Calculated properties

crystal	space group	case	method	length of lattice vector c [Å]	ρ [g/cc]	mean nearest-neighbour (NN) spacing [Å]	minimum first-shell distance around Rb [Å]	maximum first-shell bond length around rubidium [Å]	out-of-plane strain normal to (100) [%]
tetragonal Fr2RbH3	No. 139	-2% biaxial strain in the (100) plane	r²SCAN	18.62	4.742	3.024	2.931	3.171	1.189